First-principles data

According to r²SCAN, Os₂Si (space group C2/m) has an enthalpy of formation of -0.03 eV/atom.